Computed values

Al2CeGe2 (P-3m1) was studied in r2SCAN meta-GGA, where its E_f equals -0.5 eV per atom.
Within r2SCAN meta-GGA, Ga3AuMg3 (C2/m) is found to have an E_f of -0.3 eV per atom.
Within r2SCAN meta-GGA, AlAu3Ba (Immm) is found to have an E_f of -0.6 eV per atom.
Within r2SCAN meta-GGA, Ir2VTi5 (P-4m2) is found to have an E_f of -0.6 eV per atom.
CdLaNaCl6 (P-31c) was studied in r²SCAN+rVV10, where its E_f equals -2.2 eV per atom.
Ag6YSi2 (P4/mmm) was studied in r2SCAN meta-GGA, where its E_f equals -0.2 eV per atom.
Within r2SCAN meta-GGA, Ru4MnGe3 (I4/mmm) is found to have an E_f of -0.3 eV per atom.
Within r2SCAN meta-GGA, Sr2Mg6In3 (P-62m) is found to have an E_f of -0.2 eV per atom.
Ir2RhSc3 (P4/mmm) was studied in r2SCAN meta-GGA, where its E_f equals -1.1 eV per atom.
Within r²SCAN+rVV10, Lu2O2ICl (C2/m) is found to have an E_f of -3.2 eV per atom.
Within r²SCAN+rVV10, BeGdKSe3 (Cmcm) is found to have an E_f of -1.6 eV per atom.
C20H14I2N4O2 (P-1) was studied in r²SCAN+rVV10, where its E_f equals 0.1 eV per atom.
Within r2SCAN meta-GGA, Be2CeKH8 (R-3m) is found to have an E_f of -0.4 eV per atom.
Bi2LaNa3S6 (C2/m) was studied in r2SCAN meta-GGA, where its E_f equals -1.3 eV per atom.
HgCuKF6 (P312) was studied in r2SCAN meta-GGA, where its E_f equals -2.0 eV per atom.
Within r2SCAN meta-GGA, Al2ZnZr2 (C2/m) is found to have an E_f of -0.5 eV per atom.
InBaGeF (P4/nmm) was studied in r²SCAN+rVV10, where its E_f equals -1.9 eV per atom.
MnAu2Ge (Pmma) was studied in r2SCAN meta-GGA, where its E_f equals -0.1 eV per atom.
C3H5N5O (P21/c) was studied in r²SCAN+rVV10, where its E_f equals -0.3 eV per atom.
Within r2SCAN meta-GGA, Ga3Zn2Ag7 (P2/m) is found to have an E_f of 0.1 eV per atom.
Within r2SCAN meta-GGA, Al10PdLa2 (I4/mmm) is found to have an E_f of -0.5 eV per atom.
AuMgCuO4 (Imma) was studied in r2SCAN meta-GGA, where its E_f equals -1.0 eV per atom.
Within r2SCAN meta-GGA, Al4Y3 (Cmcm) is found to have an E_f of -0.5 eV per atom.
Hf5Co2Ir (I4/mcm) was studied in r2SCAN meta-GGA, where its E_f equals -0.4 eV per atom.